Simulation summary

Sn at a Ni site of the [1$\bar{1}$0] Σ9 (221) symmetric tilt grain boundary in NiAl with the CsCl structure, one solute atom per 0.74 nm² / RPBE (remark: not checked against measurements) / E$_{seg}$ at the most stable segregation site, relative to a substitutional site in bulk NiAl (negative if bound) -1.70 eV
Mn occupying Ni sites at the coincidence-lattice interface of NiAl(110) against Si-terminated SiC(111) of the 3C polytype, one solute atom per 1.16 nm², matched at 10:14 surface cells, rotated by 10.9°, SiC strained by 1.4% and -0.6% / PBEsol (remark: not checked against measurements; an idealized interface, with no sites tried inside the SiC) / E$_{seg}$ at the most stable segregation site, relative to a substitutional site in bulk NiAl (negative if bound) -0.91 eV
Ru_Ni substitutional defect at the coincidence interface between NiAl(110) and O-terminated SiO$_2$(0001) (α-quartz), substituting on the most compressed Ni site, one solute atom per 1.74 nm², matched at 15:8 surface cells, rotated by 30°, SiO2 strained by 2.9% and 0.8% / r2SCAN (remark: not checked against measurements; an idealized interface, with no sites tried inside the SiO2; the partner has distorted) / ΔE$_{seg}$ from a substitutional site in bulk NiAl (negative = attractive) 0.02 eV
titanium on Al sites in the NiAl(110) / Ta-terminated WC-type TaN(0001) coincidence interface, one solute atom per 1.51 nm², matched at 13:20 surface cells, rotated by 16.1°, TaN strained by 1.5% and -0.6% / PBEsol (remark: not checked against measurements; an idealized interface, with no sites tried inside the TaN) / E$_{seg}$ at the most stable segregation site, relative to a substitutional site in bulk NiAl (negative if bound) -0.15 eV